Task: estimate the PET-OMat-S (machine-learned potential) result for HfTiMnRh (space group P4mm) (remark: without LO-TO splitting).
Answer: highest-frequency Γ mode without LO–TO splitting 305 1/cm

Q: What does MACE-MPA-0 (machine-learned potential) give for rhombohedral Na1 S1 Se1 Y1 (space group R3m) (remark: without LO-TO splitting)?
A: The highest-frequency Γ mode without LO–TO splitting is 246 1/cm.

Q: What does DFT-PBEsol give for tetragonal Al3 Cu1 Pd4 (space group P4/mmm) (remark: without LO-TO splitting)?
A: The highest-frequency Γ mode without LO–TO splitting is 319 1/cm.

Task: estimate the PET-OMat-S (machine-learned potential) result for tetragonal Fe4 Ni5 Pd4 (space group I4/m) (remark: without LO-TO splitting).
Answer: highest-frequency Γ mode without LO–TO splitting 256 1/cm

Q: What does PET-OMat-S (machine-learned potential) give for monoclinic Co1 Ni1 Pd1 (space group C2/m) (remark: without LO-TO splitting)?
A: The highest-frequency Γ mode without LO–TO splitting is 272 1/cm.

Q: What does DFT-PBEsol give for tetragonal Si3 V1 W4 (space group I4/mcm) (remark: without LO-TO splitting)?
A: The highest-frequency Γ mode without LO–TO splitting is 517 1/cm.

Q: What does SevenNet-0 (machine-learned potential) give for hexagonal Li2 Nb1 Se4 V1 (space group P-6m2) (remark: without LO-TO splitting)?
A: The highest-frequency Γ mode without LO–TO splitting is 301 1/cm.

Q: What does PET-MAD-S 1.6 (machine-learned potential) give for FrLuS2 (space group P63/mmc) (remark: without LO-TO splitting)?
A: The highest-frequency Γ mode without LO–TO splitting is 278 1/cm.

Q: What does MACE-MPA-0 (machine-learned potential) give for trigonal C1 Hf1 Nb1 Sn1 (space group P-3m1) (remark: without LO-TO splitting)?
A: The highest-frequency Γ mode without LO–TO splitting is 482 1/cm.

Task: estimate the PET-OMAD-S (machine-learned potential) result for orthorhombic Cu1 Pd6 Zn2 (space group Fmmm) (remark: without LO-TO splitting).
Answer: highest-frequency Γ mode without LO–TO splitting 221 1/cm

Q: What does SevenNet-0 (machine-learned potential) give for tetragonal Fe1 Ge1 Sc1 (space group I4/mmm) (remark: doubtful: it relaxed to a cell whose proportions differ from the given one's by over 8%; without LO-TO splitting)?
A: The highest-frequency Γ mode without LO–TO splitting is 236 1/cm.

Task: estimate the PET-MAD-S 1.6 (machine-learned potential) result for rhombohedral Mo2 V3 (space group R-3m) (remark: without LO-TO splitting).
Answer: highest-frequency Γ mode without LO–TO splitting 245 1/cm

Q: What does PET-OMat-S (machine-learned potential) give for Fe2Pd6Ag (space group C2/m) (remark: without LO-TO splitting)?
A: The highest-frequency Γ mode without LO–TO splitting is 213 1/cm.

Task: estimate the DFT-PBEsol result for hexagonal Ga1 Sr1 Zn1 (space group P63/mmc) (remark: doubtful: it relaxed to a cell whose proportions differ from the given one's by over 8%; without LO-TO splitting).
Answer: highest-frequency Γ mode without LO–TO splitting 177 1/cm

Q: What does EAM (force field) give for tetragonal Ag2 Co3 Cu2 (space group I4mm) (remark: without LO-TO splitting)?
A: The highest-frequency Γ mode without LO–TO splitting is 268 1/cm.

Task: estimate the MACE-MPA-0 (machine-learned potential) result for hexagonal C2 Ge1 Hf4 Si1 (space group P-6m2) (remark: without LO-TO splitting).
Answer: highest-frequency Γ mode without LO–TO splitting 476 1/cm

Task: estimate the rVV10 result for monoclinic Ca1 Cd1 I4 (space group C2/m) (remark: without LO-TO splitting).
Answer: highest-frequency Γ mode without LO–TO splitting 197 1/cm

Task: estimate the PET-MAD-S 1.6 (machine-learned potential) result for tetragonal Hg1 Mg2 Se5 Zn2 (space group I-4m2) (remark: without LO-TO splitting).
Answer: highest-frequency Γ mode without LO–TO splitting 334 1/cm

Task: estimate the Stillinger-Weber (force field) result for CdZn4Se4Te (space group I-4m2) (remark: without LO-TO splitting).
Answer: highest-frequency Γ mode without LO–TO splitting 321 1/cm

Task: estimate the rVV10 result for rhombohedral Pb1 Te2 Zn1 (space group R3m) (remark: without LO-TO splitting).
Answer: highest-frequency Γ mode without LO–TO splitting 189 1/cm

Task: estimate the EAM (force field) result for orthorhombic Cu1 Fe1 Pd3 (space group Cmcm) (remark: without LO-TO splitting).
Answer: highest-frequency Γ mode without LO–TO splitting 232 1/cm

Q: What does DFT-PBEsol give for trigonal Hg1 S2 Sn1 (space group P-3m1) (remark: without LO-TO splitting)?
A: The highest-frequency Γ mode without LO–TO splitting is 339 1/cm.

Q: What does PET-OMat-S (machine-learned potential) give for trigonal Mo3 Nb4 Ru2 (space group P-3m1) (remark: without LO-TO splitting)?
A: The highest-frequency Γ mode without LO–TO splitting is 226 1/cm.

Q: What does DFT-PBEsol give for orthorhombic Au3 Mg2 Sn1 Sr3 (space group Amm2) (remark: without LO-TO splitting)?
A: The highest-frequency Γ mode without LO–TO splitting is 225 1/cm.

Q: What does MACE-MPA-0 (machine-learned potential) give for hexagonal Al1 Pd1 Ti1 (space group P63/mmc) (remark: without LO-TO splitting)?
A: The highest-frequency Γ mode without LO–TO splitting is 297 1/cm.

Q: What does DFT-PBEsol give for tetragonal Ag1 Co1 Ti4 (space group P4/mmm) (remark: without LO-TO splitting)?
A: The highest-frequency Γ mode without LO–TO splitting is 328 1/cm.

Q: What does DFT-PBEsol give for hexagonal La1 Ru1 (space group P63/mmc) (remark: without LO-TO splitting)?
A: The highest-frequency Γ mode without LO–TO splitting is 292 1/cm.

Q: What does DFT-PBEsol give for monoclinic Cd1 Cu2 Se3 Si1 Te1 (space group Cm) (remark: without LO-TO splitting)?
A: The highest-frequency Γ mode without LO–TO splitting is 390 1/cm.

Q: What does PET-OMat-S (machine-learned potential) give for tetragonal Hf1 Mg1 Sc1 (space group P4/nmm) (remark: without LO-TO splitting)?
A: The highest-frequency Γ mode without LO–TO splitting is 247 1/cm.

Task: estimate the DFT-PBEsol result for cubic Al1 Co1 Pd1 Sc1 (space group F-43m) (remark: without LO-TO splitting).
Answer: highest-frequency Γ mode without LO–TO splitting 297 1/cm

Task: estimate the DFT-PBEsol result for orthorhombic Cd1 Hg2 Se2 Te1 (space group Cmc21) (remark: without LO-TO splitting).
Answer: highest-frequency Γ mode without LO–TO splitting 184 1/cm

Q: What does DFT-PBEsol give for monoclinic Ag1 Al3 Ga4 (space group C2/m) (remark: without LO-TO splitting)?
A: The highest-frequency Γ mode without LO–TO splitting is 252 1/cm.